DFT results

SCAN+rVV10 gives BiSb3Se6 in Pm a formation energy of -0.26 eV/atom.